Computed values

ordered In0.5Al0.5N (P3m1); GW (G₀W₀@PBE); calculated smallest direct gap 1.240 eV [expt.: In0.5Al0.5N (alloy, wurtzite, P63mc): optical gap = 2.56 eV (film, sputtered on sapphire, degenerate n-type 10^20-10^21 cm-3, Burstein-Moss shifted)]
BiSbTe3 (R3m); LDA (remark: doubtful: the gap is so narrow that the bands may be crossed or inverted); calculated smallest direct gap 0.033 eV
Al4Te2SeS (P3m1); HSE06; calculated smallest direct gap 2.195 eV
HfGeO4 (Cmmm), +3.6% shear strain between [001] and [100]; HSEsol; calculated smallest direct gap 3.184 eV
Y2Si2O7 (P21/m), -1% uniaxial strain along [100]; PBEsol; calculated smallest direct gap 5.354 eV
AuScSe2 (P3m1), +1.2% biaxial strain in the (11-20) plane; r2SCAN+rVV10 (remark: doubtful: the gap is so narrow that the bands may be crossed or inverted); calculated smallest direct gap 0.137 eV
In3GaTe4 (I422), +1.5% biaxial strain in the (110) plane; HSEsol; calculated smallest direct gap 0.619 eV
BC2P (Pmm2); HSE06@PBE; calculated smallest direct gap 1.708 eV